{"compound": "La3Mn4Sn4", "space_group": "Immm", "system": "u: 5.0, double counting: fixed, bands: r2scan, kelvin: 600", "method": "r2SCAN+DMFT at 600 K with U = 5 eV and a fixed double counting, paramagnetic", "computed paramagnetic-phase band gap from dynamical mean-field theory [eV]": 0.0, "largest long-lived local moment along one axis in paramagnetic DMFT [μB]": 3.71, "maximum DMFT instantaneous local moment √⟨m_z²⟩ [μB]": 3.83}
{"compound": "Zr2Ni12P7", "space_group": "P-6", "method": "PBEsol+DMFT at 600 K with a fixed double counting, paramagnetic", "computed paramagnetic-phase band gap from dynamical mean-field theory [eV]": 0.0, "DMFT quasiparticle mass enhancement m*/mb": 1.23, "DMFT electronic specific heat coefficient per formula unit [mJ/(mol K²)]": 20.7, "maximum DMFT instantaneous local moment √⟨m_z²⟩ [μB]": 1.00, "largest long-lived local moment along one axis in paramagnetic DMFT [μB]": 0.10}
{"compound": "MgMn5O8", "space_group": "I-4m2", "system": "u: 3.0, double counting: following, bands: pbesol, kelvin: 600", "method": "PBEsol+DMFT at 600 K with U = 3 eV, paramagnetic", "computed paramagnetic-phase band gap from dynamical mean-field theory [eV]": 1.44, "largest long-lived local moment along one axis in paramagnetic DMFT [μB]": 4.70, "maximum DMFT instantaneous local moment √⟨m_z²⟩ [μB]": 4.73}
{"compound": "MnIr5", "space_group": "P2/m", "method": "r2SCAN+DMFT at 600 K with a fixed double counting, paramagnetic", "computed paramagnetic-phase band gap from dynamical mean-field theory [eV]": 0.0, "maximum DMFT instantaneous local moment √⟨m_z²⟩ [μB]": 2.88, "largest long-lived local moment along one axis in paramagnetic DMFT [μB]": 2.20}
{"compound": "Nb4V2Si5", "space_group": "Ibam", "method": "PBEsol+DMFT at 600 K with a fixed double counting, paramagnetic", "computed paramagnetic-phase band gap from dynamical mean-field theory [eV]": 0.0, "DMFT quasiparticle mass enhancement m*/mb": 1.16, "DMFT electronic specific heat coefficient per formula unit [mJ/(mol K²)]": 19.1, "instantaneous local moment from dynamical mean-field theory [μB]": 1.84, "long-time local moment from DMFT [μB]": 0.20}
{"compound": "Mg2Co5B4", "space_group": "Pbam", "system": "double counting: fixed, bands: r2scan, kelvin: 600", "method": "r2SCAN+DMFT at 600 K with a fixed double counting, paramagnetic", "computed paramagnetic-phase band gap from dynamical mean-field theory [eV]": 0.0, "DMFT quasiparticle mass enhancement m*/mb": 1.45, "DMFT electronic specific heat coefficient per formula unit [mJ/(mol K²)]": 24.0, "largest long-lived local moment along one axis in paramagnetic DMFT [μB]": 0.24, "maximum DMFT instantaneous local moment √⟨m_z²⟩ [μB]": 1.41}
{"compound": "LuFeB4", "space_group": "Pbam", "method": "r2SCAN+DMFT at 600 K with a fixed double counting, paramagnetic", "computed paramagnetic-phase band gap from dynamical mean-field theory [eV]": 0.0, "DMFT quasiparticle mass enhancement m*/mb": 1.26, "DMFT electronic specific heat coefficient per formula unit [mJ/(mol K²)]": 4.1, "maximum DMFT instantaneous local moment √⟨m_z²⟩ [μB]": 1.63, "largest long-lived local moment along one axis in paramagnetic DMFT [μB]": 0.19}
{"compound": "VFeP", "space_group": "Pnma", "method": "PBEsol+DMFT at 600 K with a fixed double counting, paramagnetic", "computed paramagnetic-phase band gap from dynamical mean-field theory [eV]": 0.0, "DMFT quasiparticle mass enhancement m*/mb": 1.37, "DMFT electronic specific heat coefficient per formula unit [mJ/(mol K²)]": 3.9, "instantaneous local moment from dynamical mean-field theory [μB]": 1.875, "long-time local moment from DMFT [μB]": 0.28}
{"compound": "CdVO3", "space_group": "Pnma", "system": "u: 9.0, double counting: following, bands: pbesol, kelvin: 600", "method": "PBEsol+DMFT at 600 K with U = 9 eV, paramagnetic", "computed paramagnetic-phase band gap from dynamical mean-field theory [eV]": 1.0, "largest long-lived local moment along one axis in paramagnetic DMFT [μB]": 1.01, "maximum DMFT instantaneous local moment √⟨m_z²⟩ [μB]": 1.57}
{"compound": "HfMnP", "space_group": "Pnma", "system": "double counting: fixed, bands: pbesol, kelvin: 300", "method": "PBEsol+DMFT at 300 K with a fixed double counting, paramagnetic", "computed paramagnetic-phase band gap from dynamical mean-field theory [eV]": 0.0, "largest long-lived local moment along one axis in paramagnetic DMFT [μB]": 1.68, "maximum DMFT instantaneous local moment √⟨m_z²⟩ [μB]": 2.50}
{"compound": "Ba4Ir2O9", "space_group": "P321", "system": "double counting: fixed, kelvin: 600", "method": "r2SCAN+DMFT at 600 K with a fixed double counting, paramagnetic", "computed paramagnetic-phase band gap from dynamical mean-field theory [eV]": 0.0, "largest long-lived local moment along one axis in paramagnetic DMFT [μB]": 1.12, "maximum DMFT instantaneous local moment √⟨m_z²⟩ [μB]": 1.73}
{"compound": "Fe8Ge", "space_group": "I4/mmm", "method": "PBEsol+DMFT at 600 K with a fixed double counting, paramagnetic", "computed paramagnetic-phase band gap from dynamical mean-field theory [eV]": 0.0, "DMFT quasiparticle mass enhancement m*/mb": 4.16, "DMFT electronic specific heat coefficient per formula unit [mJ/(mol K²)]": 228.6, "maximum DMFT instantaneous local moment √⟨m_z²⟩ [μB]": 2.37, "largest long-lived local moment along one axis in paramagnetic DMFT [μB]": 1.79}
{"compound": "Fe8Al3", "space_group": "R-3m", "method": "PBEsol+DMFT at 600 K with a fixed double counting, paramagnetic", "computed paramagnetic-phase band gap from dynamical mean-field theory [eV]": 0.0, "maximum DMFT instantaneous local moment √⟨m_z²⟩ [μB]": 2.59, "largest long-lived local moment along one axis in paramagnetic DMFT [μB]": 2.28}
{"compound": "Ta3Mo2Os", "space_group": "Cmmm", "method": "r2SCAN+DMFT at 600 K with a fixed double counting, paramagnetic", "computed paramagnetic-phase band gap from dynamical mean-field theory [eV]": 0.0, "DMFT quasiparticle mass enhancement m*/mb": 1.05, "DMFT electronic specific heat coefficient per formula unit [mJ/(mol K²)]": 7.8, "instantaneous local moment from dynamical mean-field theory [μB]": 1.677}
{"compound": "Ti3GaC", "space_group": "Cmcm", "method": "PBEsol+DMFT at 600 K with a fixed double counting, paramagnetic", "computed paramagnetic-phase band gap from dynamical mean-field theory [eV]": 0.0, "DMFT quasiparticle mass enhancement m*/mb": 1.18, "DMFT electronic specific heat coefficient per formula unit [mJ/(mol K²)]": 9.8, "maximum DMFT instantaneous local moment √⟨m_z²⟩ [μB]": 1.59, "largest long-lived local moment along one axis in paramagnetic DMFT [μB]": 0.12}
{"compound": "Co4InGe3", "space_group": "R3", "method": "r2SCAN+DMFT at 600 K with a fixed double counting, paramagnetic", "computed paramagnetic-phase band gap from dynamical mean-field theory [eV]": 0.0, "maximum DMFT instantaneous local moment √⟨m_z²⟩ [μB]": 1.39, "largest long-lived local moment along one axis in paramagnetic DMFT [μB]": 0.27}
{"compound": "Mn3SiC", "space_group": "R-3m", "method": "PBEsol+DMFT at 600 K with a fixed double counting, paramagnetic", "computed paramagnetic-phase band gap from dynamical mean-field theory [eV]": 0.0, "maximum DMFT instantaneous local moment √⟨m_z²⟩ [μB]": 2.64, "largest long-lived local moment along one axis in paramagnetic DMFT [μB]": 1.89}
{"compound": "VCr2C2", "space_group": "Cmc2_1", "system": "double counting: fixed, bands: r2scan, kelvin: 600", "method": "r2SCAN+DMFT at 600 K with a fixed double counting, paramagnetic", "computed paramagnetic-phase band gap from dynamical mean-field theory [eV]": 0.0, "DMFT quasiparticle mass enhancement m*/mb": 1.28, "DMFT electronic specific heat coefficient per formula unit [mJ/(mol K²)]": 12.6, "long-time local moment from DMFT [μB]": 0.25, "instantaneous local moment from dynamical mean-field theory [μB]": 1.927}
{"compound": "Ti3NbC4", "space_group": "Cmmm", "method": "r2SCAN+DMFT at 600 K with a fixed double counting, paramagnetic", "computed paramagnetic-phase band gap from dynamical mean-field theory [eV]": 0.0, "DMFT quasiparticle mass enhancement m*/mb": 1.06, "DMFT electronic specific heat coefficient per formula unit [mJ/(mol K²)]": 4.2, "maximum DMFT instantaneous local moment √⟨m_z²⟩ [μB]": 1.63, "largest long-lived local moment along one axis in paramagnetic DMFT [μB]": 0.05}
{"compound": "hexagonal Co2Ge", "system": "double counting: fixed, bands: r2scan, kelvin: 600", "method": "r2SCAN+DMFT at 600 K with a fixed double counting, paramagnetic", "computed paramagnetic-phase band gap from dynamical mean-field theory [eV]": 0.0, "largest long-lived local moment along one axis in paramagnetic DMFT [μB]": 0.40, "maximum DMFT instantaneous local moment √⟨m_z²⟩ [μB]": 1.46, "expt.": "Co2Ge (hexagonal, P63/mmc): band gap = 0 eV (metallic, no gap)"}
{"compound": "tetragonal Mn2RhSn", "method": "PBEsol+DMFT at 600 K with a fixed double counting, paramagnetic", "computed paramagnetic-phase band gap from dynamical mean-field theory [eV]": 0.0, "maximum DMFT instantaneous local moment √⟨m_z²⟩ [μB]": 3.77, "largest long-lived local moment along one axis in paramagnetic DMFT [μB]": 3.63}
{"compound": "MnIr", "space_group": "P-6m2", "system": "double counting: fixed, bands: r2scan, kelvin: 600", "method": "r2SCAN+DMFT at 600 K with a fixed double counting, paramagnetic", "computed paramagnetic-phase band gap from dynamical mean-field theory [eV]": 0.0, "largest long-lived local moment along one axis in paramagnetic DMFT [μB]": 1.95, "maximum DMFT instantaneous local moment √⟨m_z²⟩ [μB]": 2.80}
{"compound": "VCo", "space_group": "Pm-3m", "method": "r2SCAN+DMFT at 600 K with a fixed double counting, paramagnetic", "computed paramagnetic-phase band gap from dynamical mean-field theory [eV]": 0.0, "maximum DMFT instantaneous local moment √⟨m_z²⟩ [μB]": 1.93, "largest long-lived local moment along one axis in paramagnetic DMFT [μB]": 0.67}
{"compound": "MnFe2Ga3", "space_group": "Cmmm", "method": "PBEsol+DMFT at 600 K with a fixed double counting, paramagnetic", "computed paramagnetic-phase band gap from dynamical mean-field theory [eV]": 0.0, "maximum DMFT instantaneous local moment √⟨m_z²⟩ [μB]": 3.16, "long-time local moment from DMFT [μB]": 2.85}